First-principles data

- amorphous InGaZnO4 (cooled at 270 K/ps), O atom (bonded to 3 In and 1 Zn at 2.09 to 2.19 Å), defect-free, quenched sample 7: r2SCAN with semicore states (remark: such values missed their lab check; a learned potential made the glass) C_Q(¹⁷O) 1.20 MHz